{"compound": "BiSbTe₃", "space_group": "R3m", "system": "V_Bi⁰ defect, 35-atom cell, μi = μi(pure element)", "method": "PBE+D3(BJ)", "remark": "doubtful", "defect formation energy [eV]": 1.99}
{"compound": "gray tin (Sn)", "system": "V_Sn⁰ defect, 32-atom cell, μi = μi(pure element)", "expt.": "Sn (I41/amd): vacancy formation energy 0.5 eV (positron annihilation)", "method": "SevenNet-0 (machine-learned potential)", "defect formation energy [eV]": 0.90}
{"compound": "Pt", "space_group": "R3̄m", "system": "V_Pt⁰ defect, +2.4% biaxial (111) strain, 27-atom supercell, elemental reference states", "expt.": "Pt (fcc, Fm-3m): vacancy formation energy 1.3 eV", "method": "PET-OMat-S (machine-learned potential)", "defect formation energy [eV]": 0.76}
{"compound": "GeS2", "space_group": "Ibam", "system": "neutral H interstitial, under -2.4% of biaxial strain in the (001) plane, 36-atom cell, Ge-rich", "method": "r2SCAN+D3(BJ)", "remark": "doubtful: it includes the strain energy of another functional's geometry", "defect formation energy [eV]": 1.48}
{"compound": "InGaN2", "space_group": "P3m1", "system": "neutral In-on-Ga antisite, 36-atom cell, from the pure elements", "method": "PBE", "remark": "doubtful: it includes the strain energy of another functional's geometry", "defect formation energy [eV]": 1.10}
{"compound": "Zn2SSe", "space_group": "P-4m2", "system": "neutral S-on-Se antisite, 32-atom cell, from the pure elements", "method": "MACE-MPA-0+D3(BJ) (machine-learned potential)", "defect formation energy [eV]": -0.38}
{"compound": "Hf3TiO8", "space_group": "I-42m", "system": "neutral Ti-on-Hf antisite (8-fold site), 24-atom cell, from the pure elements", "method": "MACE-MPA-0 (machine-learned potential)", "defect formation energy [eV]": 2.79}
{"compound": "4H-Ge", "system": "V_Ge⁰ defect (site 1 of 2), 32-atom cell, μi = μi(pure element)", "method": "PBEsol", "remark": "doubtful: it includes the strain energy of another functional's geometry", "defect formation energy [eV]": 2.12}
{"compound": "TaNbN", "space_group": "P31m", "system": "neutral N vacancy (site 2 of 2), 27-atom cell, from the pure elements", "method": "MACE-MPA-0 (machine-learned potential)", "defect formation energy [eV]": 3.24}
{"compound": "La₄O₄Se₃", "space_group": "Amm2", "system": "V_Se⁰ defect (5-fold site), 33-atom cell, μi = μi(pure element)", "method": "PBEsol", "remark": "doubtful", "defect formation energy [eV]": 0.87}
{"compound": "Ta2Si", "space_group": "I4/mcm", "system": "neutral H interstitial, 24-atom cell, Si-rich", "method": "SevenNet-0 (machine-learned potential)", "defect formation energy [eV]": -0.23}
{"compound": "t-O₂Zr", "system": "Zrᵢ⁰ defect, supercell of 24 atoms, under zirconium-rich conditions", "method": "PBE", "defect formation energy [eV]": 3.07}
{"compound": "ordered In₀.₅Ga₀.₅Se", "space_group": "R3m", "system": "Hᵢ⁰ defect, 28-atom cell, μi = μi(pure element)", "method": "PET-OMat-S+D3(BJ) (machine-learned potential)", "defect formation energy [eV]": 0.72}
{"compound": "ordered Ge₀.₅Si₀.₅SSe", "space_group": "C2", "system": "S_Se⁰ defect, 30-atom cell, μi = μi(pure element)", "method": "PET-OMAD-S (machine-learned potential)", "defect formation energy [eV]": -0.27}
{"compound": "BiS₃Sb", "space_group": "C2", "system": "Sb_Bi⁰ defect, 30-atom cell, μi = μi(pure element)", "method": "LDA", "remark": "doubtful: it includes the strain energy of another functional's geometry", "defect formation energy [eV]": 0.15}
{"compound": "Si₈Ti₃W", "space_group": "C2", "system": "V_Ti⁰ defect (site 2 of 2), 36-atom cell, μi = μi(pure element)", "method": "r2SCAN+D3(BJ)", "remark": "doubtful: it includes the strain energy of another functional's geometry", "defect formation energy [eV]": 2.31}
{"compound": "CGeSi", "space_group": "P3m1", "system": "V_Si⁰ defect (3-fold site), 24-atom cell, μi = μi(pure element)", "method": "r2SCAN", "remark": "doubtful: it includes the strain energy of another functional's geometry", "defect formation energy [eV]": -1.46}
{"compound": "InN", "space_group": "F-43m", "system": "neutral Cu interstitial, 32-atom cell, In-rich", "method": "PBE", "remark": "doubtful", "defect formation energy [eV]": 2.35}
{"compound": "ordered AlSe₀.₅S₀.₅", "space_group": "Pmn2₁", "system": "V_Al⁰ defect (next to 1 Al and 3 S), 32-atom cell, μi = μi(pure element)", "method": "TPSS", "remark": "doubtful: it includes the strain energy of another functional's geometry", "defect formation energy [eV]": 3.06}
{"compound": "GeSiW", "space_group": "Cmcm", "system": "Ge_Si⁰ defect, 36-atom cell, μi = μi(pure element)", "method": "PBE", "remark": "doubtful: it includes the strain energy of another functional's geometry", "defect formation energy [eV]": 0.73}
{"compound": "BiSeI", "space_group": "Pnma", "system": "neutral Bi vacancy, 24-atom cell, from the pure elements", "method": "LDA", "remark": "doubtful: it includes the strain energy of another functional's geometry", "defect formation energy [eV]": 3.07}
{"compound": "AlCuNi", "space_group": "P3m1", "system": "Nᵢ⁰ defect, 27-atom cell, μi = μi(pure element)", "method": "r2SCAN", "remark": "doubtful", "defect formation energy [eV]": 0.51}
{"compound": "Hf₂PbZr₃", "space_group": "P6̄m2", "system": "Zrᵢ⁰ defect, 24-atom cell, μi = μi(pure element)", "method": "PET-MAD-S 1.6 (machine-learned potential)", "defect formation energy [eV]": 4.11}
{"compound": "ordered W₀.₇₅Mo₀.₂₅S₂", "space_group": "P6̄m2", "system": "V_W⁰ defect (site 1 of 2), 48-atom cell, μi = μi(pure element)", "method": "PET-OMat-S+D3(BJ) (machine-learned potential)", "defect formation energy [eV]": 6.31}